r2SCAN-D4/SMD//B3LYP-D4 with no outer waters gives the aqueous equilibrium [Cd(H2O)7]²⁺ + Br⁻ ⇌ [CdBr(H2O)5]⁺ + 2 H2O (remark: the same calculation in ωB97M-V/SMD missed its lab check; the method's mean absolute error on like measurements is 10.1 log units) a log10 of the binding constant at 25 °C of 10.5.
r2SCAN+rVV10 gives the etch step (*N)3SiF + HF(g) + HF(g) → (*N)2SiF2 + *NH + HF(g) (HF breaking the Si-N back bond, with a second HF as the proton's relay) on β-Si₃N₄(101̄0) with 4.5 × 10¹⁴ NH₂/cm² and 4.5 × 10¹⁴ NH/cm² (periodic slab with a lateral area of 1.32 nm²) a length of the new Si-F bond in the product of 1.60 Å and a length of the new N-H bond in the product of 1.02 Å.
ωB97X-D3(BJ) predicts that the reactant complex of the gas-phase ligand exchange RhCl3 + Si(CH3)3(N(CH3)2) → Rh(N(CH3)2)Cl2 + SiCl(CH3)3 (S = 0) (remark: a ground state's spin is unsure) has an entropy at 298 K and 1 bar relative to the separated reactants of -220.7 J/(mol K).
hybrid DFT (HSE06) predicts that substitutional nitrogen (N_O) near the interface in an amorphous Al₂O₃-on-InGa₃Zn₂O₈ stack, both layers amorphous (1.2 Å from interface 1 in a-Al₂O₃, coordinated by 2 Al and 1 Ga) (remark: one site in one model) has a net spin moment (charge state +3) of 2 μB, a length of the N atom's shortest bond, to O (charge state +3) of 1.242 Å, an intrinsic atomic orbital (IAO) charge of the N atom (charge state +3) of -0.12 e and a largest Hirshfeld spin of one atom, on N (charge state +3) of 1.16 μB.
HSE06-D3(BJ)//r2SCAN+rVV10 with a CCSD(T) cluster correction predicts that the etch step (*O)2Si(OH)2 + H2O(g) + H2O(g) → (*O)Si(OH)3 + *OH + H2O(g) (H2O breaking the Si-O back bond, with a second H2O as the proton's relay; once the site has reacted with 1 H2O) on α-cristobalite SiO₂(101) surface with 4.9 NH₂ groups per nm² (periodic slab with a lateral area of 1.63 nm²) (remark: not checked against measurements; a better way to the gas may need less; the surface is metastable, as it has a lower form) has a desorption energy of the gaseous product of 0.69 eV.
hybrid DFT (HSE06) gives substitutional zinc (Zn_Al) near the interface in an amorphous Al₂O₃-on-InGaZn₄O₇ stack, both layers amorphous (interface 2, depth 1.9 Å into a-Al₂O₃, 5 oxygen neighbors) (remark: one site in one model; a metastable level; the glass itself may hold the carrier; not converged with the cell's size; this method missed its lab check; includes rebonding) a vertical level above valence band of amorphous InGaZn4O7 (charge 0 to -1) of 2.17 eV, a relaxation energy after the vertical transition (charge 0 to -1) of 1.58 eV and a mass-weighted displacement ΔQ between the charge states (0/-1) of 6.6 amu^½ Å.
HSE06 at r2SCAN's lattice predicts that Cd on Ga's site next to interstitial F in wurtzite GaN (P63mc) (charge -1, C1 but nearly Cs symmetry) has a mean distance from F to 2 Ga neighbours (for the defect's F) of 2.034 Å.
harmonic transition-state theory on RPBE//rev-vdW-DF2 gives the elementary step Si₃H₈(ads) → SiH₃SiHSiH₃(ads) + H(ads) on CsCl-structured RuSi(110) terminated by both Ru and Si, at PF₃ precoverage of 3.1 nm⁻² (simulation cell of 0.97 nm² in the surface plane) (remark: an adsorbate has partly split; it may split as it lands) a log10 of the forward rate constant in s⁻¹ (200 °C) of 8.6, a log10 of the forward rate constant in s⁻¹ (300 °C) of 9.3 and a log10 of the forward rate constant in s⁻¹ (400 °C) of 9.9.
DFT (r2SCAN) predicts that R3m-structured InGaZnO₄ with 4.9×10²⁰ W atoms per cubic centimeter in place of 4% of its Ga atoms (Ga and Zn on distinct layers, neutral supercell dopants, host r2SCAN lattice constants, 3m site symmetry, SOC neglected) (remark: not checked against measurements; another form is close in energy, and other methods may prefer it) has a dopant scattering potential for electrons (rms matrix element times cell volume, between states 0.50 Å⁻¹ apart and 0.80 eV from the band edge) of 12 eV Å³.
HISS predicts that interstitial H near the a-Al₂O₃/a-Si₃N₄ interface (d = 2.4 Å from interface 2 into a-Si₃N₄, bonding: 1 N (q = +1), 1 Si (q = -1)) (remark: one site in one model; a metastable level in HSE06; not converged with the cell's size; the same calculation in HSE06 missed its lab check) has a transition level above valence band of amorphous Si3N4 (0/-1) of 1.03 eV.
DFT (r2SCAN) predicts that Si on Zr's site next to a vacancy of O in monoclinic ZrO2 (P21/c) (charge +2, at a 4-fold site of O and a 3-fold site of O, C1 symmetry) has a mean distance from Si to 4 O neighbours (for the defect's Si) of 1.679 Å and a net spin moment of 0 μB.
PBEsol on rescaled r2SCAN geometries gives S interstitial migration in orthorhombic rhodium monosilicide (#62) (via a kick-out step in which S replaces a lattice Si atom) (remark: not checked against measurements) a migration barrier for diffusion in three dimensions (without zero-point energy) of 1.16 eV and a migration barrier for diffusion in three dimensions (with zero-point energy from r2SCAN) of 1.13 eV.
hybrid DFT (HSE06) gives Mg on Ga's site near the interface of Al2O3 on GaN(0001) (0.6 Å into the GaN from interface 1, the Ga face, (0001), of GaN against Al2O3) (remark: one site in one model; involves a charge at which the stack's own anions bond to each other; this method missed its lab check) a transition level above valence band of GaN (+1/0) of 0.17 eV.
LAK with a full core hole on r2SCAN geometries predicts that an O atom (neighbours Ga at 1.84 Å (which has 4 O), Zn at 2.14 Å (6 O), In at 2.27 Å (5 O), In at 2.31 Å (6 O); 3.29 Å from the defect) at an O vacancy (charge +2; the missing O was bonded to 2 In, 1 Ga and 1 Zn; nearest metals Zn at 2.5 Å, In at 2.8 Å, Ga at 2.8 Å, In at 3.3 Å and In at 3.5 Å) in amorphous oxide with a metal composition of In:Ga:Zn = 3:2:1 (remark: such values missed their lab check; a learned potential made the glass; includes a lasting rearrangement of the glass) has a shift of the onset of the O K-edge absorption (relative to the same atom without the defect) of -0.28 eV and a shift of the centroid of the O K-edge absorption (relative to the same atom without the defect) of 0.12 eV.
harmonic transition-state theory on rev-vdW-DF2 gives Ru(acac)2(CO)₂* → Ru(CH₃C(O)CHC(CH₂)O)(acac)(CO)₂* + H* on Ru(101̄5) with 5.9 NH nm⁻² preadsorbed (1.69 nm² cell, acac: acetylacetonate) (remark: this method missed its lab check on clean surfaces' barriers; the search may have missed a lower arrangement of the layer; may be too fast, as any rise to the separated fragments isn't counted) a log10 of the forward rate constant in s⁻¹ (200 °C) of 6.1, a log10 of the forward rate constant in s⁻¹ (300 °C) of 7.2, a log10 of the forward rate constant in s⁻¹ (400 °C) of 8.1 and a log10 of the reaction probability per collision from the gas (300 °C, if the layer doesn't block it) of 0.0.
DFT (r2SCAN) gives the F interstitial in trigonal niobium subnitride (#162) (F incorporated from HF with loss of H₂, at its preferred site coordinated to 4 Nb and 3 N) (remark: not checked against measurements) a solution energy (without zero-point energy) of 1.95 eV and a solution energy (with zero-point energy) of 1.93 eV.
r2SCAN+rVV10 gives wurtzite GaN doped with 16.7% In on the cation sites ((0001) film, equibiaxial strain +2%, one SQS realization, cell contents Ga₄₀In₈N₄₈) a mean bond length of In of 2.140 Å.
G0W0@ωB97X-D3(BJ)//ωB97X-D3(BJ) gives gaseous MoO(OEt) (name: ethoxooxomolybdenum) (remark: not checked against measurements) a binding energy of occupied level 1 (counted from the highest, with levels of like energy grouped) of 7.8 eV, a binding energy of occupied level 2 (counted from the highest, with levels of like energy grouped) of 9.1 eV, a binding energy of occupied level 3 (counted from the highest, with levels of like energy grouped) of 11.1 eV, a binding energy of occupied level 4 (counted from the highest, with levels of like energy grouped) of 11.1 eV, a binding energy of occupied level 5 (counted from the highest, with levels of like energy grouped) of 11.3 eV and a binding energy of occupied level 6 (counted from the highest, with levels of like energy grouped) of 11.4 eV.
BEEF-vdW on rev-vdW-DF2 geometries gives an ordered monolayer of the thiol C6H6S (R-SH → RS* + H*, R = phenyl, H* on a surface anion) on bare rutile TiO₂(110) (surface density 5.23 molecules per nm², 2 in each cell) (remark: not checked against measurements; sensitive to the slab's thickness; not every molecule is bonded to the surface; protons moved, so the layer isn't quite the equation's product) a reaction energy per molecule (from the uncoated surface and the gas, negative if favourable) of -0.59 eV.
DFT (r2SCAN) gives a Zn atom (neighbours O at 1.99, 2.00 and 2.00 Å; H at 1.74 Å; nearest metal Zn at 2.91 Å; 1.74 Å from the defect) at an O vacancy holding one H (charge +1; as H on metal; the missing O was bonded to 2 In and 2 Zn; nearest metals Zn at 1.9 Å, In at 2.1 Å, In at 2.2 Å, Zn at 2.7 Å and Zn at 3.4 Å) in amorphous In-Zn-O with In:Zn = 1:2 (remark: such values missed their lab check; a learned potential made the glass; includes a lasting rearrangement of the glass) a quadrupole coupling C_Q of ⁶⁷Zn of -15.1 MHz and a field-gradient asymmetry η of 0.81.
r2SCAN molecular dynamics gives the recoil ejection of MgF from the surface of initially clean MgO(100) in which O is replaced by 2 F, 5.7 per square nanometre (Mg at z_top − 0.16 Å (z_top = highest atom), MgF kicked as one unit along the outward normal with its shared ligands, bonded to the surface via 1 Mg-O, 3 Mg-F and 2 F-Mg, A = 1.41 nm², T = 0 K, 16.85 eV recoil, single trajectory) a magnetic moment within the MgF's atomic spheres (at 50.87 fs) of 0.00 μB, a magnetic moment within the MgF's atomic spheres (at 61.46 fs) of 0.00 μB, a magnetic moment within the MgF's atomic spheres (at 73.65 fs) of 0.00 μB, a magnetic moment within the MgF's atomic spheres (at 89.45 fs) of 0.00 μB, a magnetic moment within the MgF's atomic spheres (at 108.72 fs) of 0.05 μB and a magnetic moment within the MgF's atomic spheres (at 131.62 fs) of 0.12 μB.
HSE06 (partly with r2SCAN force constants) + T-matrix and Boltzmann transport predicts that the Ti interstitial in wurtzite aluminium nitride (orientation-averaged, defect charge +2, spin moment 2 μ_B, concentration 1·10²⁰ cm⁻³, neglecting scattering by free electrons and holes) (remark: the same calculation in r2SCAN missed its lab check on dopants that give free carriers; the defect's scattering is probably a little low; leaves out scattering by the defect's spin or reorientation) has a lattice thermal conductivity at 300 K (free paths limited by boundaries to 20 nm) of 25.0 W/(m K), a lattice thermal conductivity at 300 K (free paths limited by boundaries to 100 nm) of 49.3 W/(m K) and a lattice thermal conductivity at 300 K (free paths limited by boundaries to 1000 nm) of 86.7 W/(m K).
r2SCAN on r2SCAN+rVV10 geometries gives the adsorbed product of the step O-H* + SiH(NMe2)3 → O-SiH(NMe2)2* + HNMe2 on hydroxylated α-Al₂O₃(0001) surface with 5.1 terminal and 5.1 bridging OH groups per nm² (coverage = 0.73/nm2) (remark: the product may have lower forms) a shift of the vacuum level by the adsorbate (relative to the adsorbate-free surface) of -0.50 eV.
rev-vdW-DF2 predicts that substitutional Mg at a site 5.2 Å below the Mo(111) surface (remark: this method missed its lab check on pure metals) has a substitution energy (Mg taken from solid Mg, Mo returned to solid Mo) of 1.28 eV.
DFT (r2SCAN) gives an O atom (bonded to 3 Ga; 2.81 Å from the defect) at an O vacancy with one H 3.9 Å away (charge +1; as H on metal; the missing O was bonded to 3 Ga; the metals nearest to the vacant site are Ga at 1.8 Å, Ga at 2.1 Å, Ga at 2.4 Å, Ga at 2.9 Å and Ga at 3.2 Å) in amorphous Ga-Zn oxide (Ga:Zn = 5:1) (remark: such values missed their lab check; a learned potential made the glass) a quadrupole coupling C_Q of ¹⁷O of 6.06 MHz and a field-gradient asymmetry η of 0.46.
HSE06 ΔSCF predicts that an O atom (bonded to 1 Si at 1.67 Å and 2 Hf at 2.03 to 2.25 Å; 2.9 Å from the defect's centre; 0.2 Å into the amorphous SiO2 from the interface) at an O vacancy with added F (charge +1; 1.2 Å into the amorphous HfO2 from the interface) in a stack of amorphous HfO₂/amorphous SiO₂ heterostructure (remark: atoms' shifts narrowly missed their lab check; one small model of the interface; includes a wider rearrangement of the stack; includes this model's interface dipole) has a core-level O 1s binding-energy shift (relative to the mean line inside the amorphous HfO2 without the defect) of 1.39 eV.
rev-vdW-DF2 gives an ordered monolayer of the thiol C8H18S (R-SH → RS* + ½ H2, R = octyl) on bare Ni(111) (5.5 molecules per nm², 2 per cell) (remark: not checked against measurements; uncertain by about 0.2 μB) a change in the ferromagnetic slab's spin moment on coating of -0.3 μB per molecule.
r2SCAN+rVV10 gives the ligand transfer F* + Ga(CH3)3 → CH3* + GaF(CH3)2, which hands CH3 to a top Sc atom (originally bonded to 5 F) on ScF₃(100) (5-fold-coordinated site) (lateral cell area of 1.62 nm²) a Bader charge of the reacting Sc atom at the transition state of 2.21 e, a Bader charge of the reacting F atom at the transition state of -0.77 e, a Bader charge of the reacting Ga atom at the transition state of 1.57 e and a Bader charge of the reacting C atom at the transition state of -0.56 e.
PBE0-D3(BJ) on r2SCAN+rVV10 geometries gives the reaction In-O + H2 → In-H + H-O of one molecule with one In-O bond in amorphous InGaZnO₄ network (representative site with a 2.18 Å In–O bond, target In bound to 5 O, leaving O bound to 1 Ga, 1 Zn and 1 In inclined at 114° and 126° to the bond) (remark: a learned potential made the glass; reducing the cations instead may be far more favourable) a calculated gap of the cell at Γ (at the transition state) of 3.34 eV and a calculated gap of the cell at Γ (in the product) of 3.09 eV.
HISS gives a W substitutional on Hf paired with a missing O atom in m-hafnium(IV) oxide (at the O site with 4 Hf neighbors (average distance 2.20 Å), spin moment 2 μB in the 0 charge state and 3 μB in the -1 charge state, with the -1 charge state in a metastable structure) (remark: the host also self-traps holes; such values missed their lab check) an emission width at 0 K (hole capture at charge -1) of 0.47 eV.
RPBE on rescaled r2SCAN geometries gives an unsupported Ø 0.45 nm nanowire with [110] axial orientation, made of cubic ScAl (#221) (4 atoms/cell, cell formula Al₂Sc₂) (remark: functionals differ widely on its moments) a density of states at the Fermi level (broadened, with the Fermi level inside its gap) of 0.0551 states/(eV atom).
DFT (r2SCAN) gives cubic metallic silver (#225) (under [100] uniaxial tensile stress) (remark: not checked against measurements; in r2SCAN an instability sets in before the peak) an engineering tensile strain at the peak stress of 35 %.